Calculated properties

Within r2SCAN+rVV10 and HSE06, C$_{16}$H$_8$O$_{10}$V$_2$ (I4$_1$22) is found to have a strongest IR peak position of 1532 cm-1, a maximum IR mode intensity of 3850 km/mol, a ΣI_IR of 15350 km/mol and a highest infrared-active longitudinal optical mode frequency of 3788 cm-1.
Within r2SCAN+rVV10 and r2SCAN, KNdTe$_4$ (P4/nbm) is found to have a strongest IR peak position of 131 cm-1, a maximum IR mode intensity of 399 km/mol, a ΣI_IR of 565 km/mol and a highest infrared-active longitudinal optical mode frequency of 173 cm-1.
brushite CaHPO$_4$·2H$_2$O was studied in r2SCAN+rVV10 and r2SCAN, where its strongest IR peak position equals 3004 cm-1, its maximum IR mode intensity equals 1419 km/mol, its ΣI_IR equals 12213 km/mol and its highest infrared-active longitudinal optical mode frequency equals 3637 cm-1.
SrAu2S2 (I41/amd) was studied in r2SCAN+rVV10 and r2SCAN, where its strongest IR peak position equals 345 cm-1, its maximum IR mode intensity equals 268 km/mol, its ΣI_IR equals 817 km/mol and its highest infrared-active longitudinal optical mode frequency equals 372 cm-1.
Ag$_2$ZnIn$_2$S$_5$ (Cm) was studied in r2SCAN, where its strongest IR peak position equals 276 cm-1, its maximum IR mode intensity equals 426 km/mol, its ΣI_IR equals 2662 km/mol and its highest infrared-active longitudinal optical mode frequency equals 354 cm-1.
Within r2SCAN+rVV10 and PBEsol+U, Lu$_2$MnSe$_4$ (Fd$\bar{3}$m) is found to have a strongest IR peak position of 135 cm-1, a maximum IR mode intensity of 915 km/mol, a ΣI_IR of 1654 km/mol and a highest infrared-active longitudinal optical mode frequency of 237 cm-1.
Within r2SCAN, MgHgO2 (C2/c) is found to have a strongest IR peak position of 576 cm-1, a maximum IR mode intensity of 730 km/mol, a ΣI_IR of 2192 km/mol and a highest infrared-active longitudinal optical mode frequency of 702 cm-1.
Within r2SCAN+U+rVV10 and HSE06, MgCr$_2$F$_{12}$ (P$\bar{1}$) is found to have a strongest IR peak position of 603 cm-1, a maximum IR mode intensity of 1079 km/mol, a ΣI_IR of 5655 km/mol and a highest infrared-active longitudinal optical mode frequency of 811 cm-1.
Within r2SCAN+rVV10 and r2SCAN, CuMgInTe$_3$ (Cm) is found to have a strongest IR peak position of 265 cm-1, a maximum IR mode intensity of 219 km/mol, a ΣI_IR of 929 km/mol and a highest infrared-active longitudinal optical mode frequency of 279 cm-1.
CaSi(PO$_4$)$_2$ (C2/m) was studied in r2SCAN, where its strongest IR peak position equals 976 cm-1, its maximum IR mode intensity equals 1836 km/mol, its ΣI_IR equals 9918 km/mol and its highest infrared-active longitudinal optical mode frequency equals 1269 cm-1.
silicon monotelluride (Cm) was studied in r2SCAN+rVV10 and r2SCAN, where its strongest IR peak position equals 263 cm-1, its maximum IR mode intensity equals 194 km/mol, its ΣI_IR equals 297 km/mol and its highest infrared-active longitudinal optical mode frequency equals 491 cm-1.
Sm3WO6(BO3) (P63) was studied in r2SCAN, where its strongest IR peak position equals 1326 cm-1, its maximum IR mode intensity equals 2384 km/mol, its ΣI_IR equals 13102 km/mol and its highest infrared-active longitudinal optical mode frequency equals 1362 cm-1.
CuAuS (Cmcm) was studied in r2SCAN, where its strongest IR peak position equals 324 cm-1, its maximum IR mode intensity equals 104 km/mol, its ΣI_IR equals 273 km/mol and its highest infrared-active longitudinal optical mode frequency equals 395 cm-1.
MgCoCr$_4$O$_8$ (I$\bar{4}$m2) was studied in r2SCAN+U and HSE06, where its strongest IR peak position equals 474 cm-1, its maximum IR mode intensity equals 4295 km/mol, its ΣI_IR equals 9352 km/mol and its highest infrared-active longitudinal optical mode frequency equals 729 cm-1.
Within r2SCAN, MgAl2Si6O16 (P1) is found to have a strongest IR peak position of 1133 cm-1, a maximum IR mode intensity of 2478 km/mol, a ΣI_IR of 18606 km/mol and a highest infrared-active longitudinal optical mode frequency of 1252 cm-1.
Within r2SCAN+rVV10 and r2SCAN, C2H10As2N2O4 (C2/c) is found to have a strongest IR peak position of 2647 cm-1, a maximum IR mode intensity of 6042 km/mol, a ΣI_IR of 18472 km/mol and a highest infrared-active longitudinal optical mode frequency of 3127 cm-1.
KAg$_3$Se$_2$ (C2/m) was studied in r2SCAN, where its strongest IR peak position equals 104 cm-1, its maximum IR mode intensity equals 179 km/mol, its ΣI_IR equals 652 km/mol and its highest infrared-active longitudinal optical mode frequency equals 171 cm-1.
CoAlO$_3$ (R$\bar{3}$) was studied in r2SCAN+U, where its strongest IR peak position equals 602 cm-1, its maximum IR mode intensity equals 1340 km/mol, its ΣI_IR equals 3618 km/mol and its highest infrared-active longitudinal optical mode frequency equals 804 cm-1.
Within r2SCAN, sodium zinc orthosilicate (Pc) is found to have a strongest IR peak position of 885 cm-1, a maximum IR mode intensity of 750 km/mol, a ΣI_IR of 3798 km/mol and a highest infrared-active longitudinal optical mode frequency of 988 cm-1.
YMn3Al4O12 (Im-3, #204) was studied in r2SCAN+U and HSE06, where its strongest IR peak position equals 563 cm-1, its maximum IR mode intensity equals 5235 km/mol, its ΣI_IR equals 17629 km/mol and its highest infrared-active longitudinal optical mode frequency equals 788 cm-1.
Within r2SCAN, topaz-type Al$_2$GeO$_4$F$_2$ is found to have a strongest IR peak position of 570 cm-1, a maximum IR mode intensity of 677 km/mol, a ΣI_IR of 5557 km/mol and a highest infrared-active longitudinal optical mode frequency of 916 cm-1.
Within r2SCAN, monoclinic LaTaO4 (P21/c) is found to have a strongest IR peak position of 297 cm-1, a maximum IR mode intensity of 960 km/mol, a ΣI_IR of 8709 km/mol and a highest infrared-active longitudinal optical mode frequency of 839 cm-1.
Within r2SCAN, Sr$_3$HfTi$_2$O$_9$ (P$\bar{3}$m1) is found to have a strongest IR peak position of 62 cm-1, a maximum IR mode intensity of 7123 km/mol, a ΣI_IR of 26073 km/mol and a highest infrared-active longitudinal optical mode frequency of 823 cm-1.
Ba$_2$MgAsP (Cmc2$_1$) was studied in r2SCAN+rVV10 and r2SCAN, where its strongest IR peak position equals 282 cm-1, its maximum IR mode intensity equals 477 km/mol, its ΣI_IR equals 2058 km/mol and its highest infrared-active longitudinal optical mode frequency equals 319 cm-1.